Calculated properties

| compound | space group | functional | result |
|---|---|---|---|
| VCo2Ni | P4/mmm | r²SCAN | resistivity–mean free path product along the worst axis 16.8 ×10⁻¹⁶ Ω m²; degree of transport spin polarisation -54 % |
| LaAlGe | P-6m2, No. 187 | r²SCAN | resistivity–mean free path product along the worst axis 54.2 ×10⁻¹⁶ Ω m² |
| Sr6Ag5In | Immm, No. 71 | r²SCAN | resistivity–mean free path product along the worst axis 22.3 ×10⁻¹⁶ Ω m² |
| Ni5RuZn6 | Cmmm | r²SCAN | resistivity–mean free path product along the worst axis 14.6 ×10⁻¹⁶ Ω m² |
| TiIr5Al4 | P4/mmm | r²SCAN | resistivity–mean free path product along the worst axis 20.7 ×10⁻¹⁶ Ω m² |
| ScTi5Ru6 | Immm, No. 71 | r²SCAN | resistivity–mean free path product along the worst axis 18.5 ×10⁻¹⁶ Ω m² |
| La5Pb3C | P63/mcm, No. 193 | r²SCAN | resistivity–mean free path product along the worst axis 93.6 ×10⁻¹⁶ Ω m²; degree of transport spin polarisation -42 % |
| MoAl5 | P321, No. 150 | r²SCAN | resistivity–mean free path product along the worst axis 54.8 ×10⁻¹⁶ Ω m² |
| YNb2Ge2 | I4/mmm, No. 139 | r²SCAN | resistivity–mean free path product along the worst axis 39.8 ×10⁻¹⁶ Ω m² |
| Hf3Mn2Ga4 | C2/m, No. 12 | r²SCAN | resistivity–mean free path product along the worst axis 39.2 ×10⁻¹⁶ Ω m² |
| Mn4FeZnN2 | P-6m2, No. 187 | r²SCAN | resistivity–mean free path product along the worst axis 45.1 ×10⁻¹⁶ Ω m² |
| Ba2Rh2Ge | C2/c, No. 15 | r²SCAN | resistivity–mean free path product along the worst axis 41.5 ×10⁻¹⁶ Ω m² |
| Y2CoNi3As4 | P-4m2, No. 115 | r²SCAN | resistivity–mean free path product along the worst axis 33.3 ×10⁻¹⁶ Ω m²; degree of transport spin polarisation 33 % |
| Sn4SbTe5 | I4/m, No. 87 | r²SCAN+rVV10 | resistivity–mean free path product along the worst axis 27.6 ×10⁻¹⁶ Ω m² |
| Ba2Ca3Pt4 | P21/c, No. 14 | r²SCAN | resistivity–mean free path product along the worst axis 53.6 ×10⁻¹⁶ Ω m² |
| AcMg2Au | Cmcm, No. 63 | r²SCAN | resistivity–mean free path product along the worst axis 24.8 ×10⁻¹⁶ Ω m² |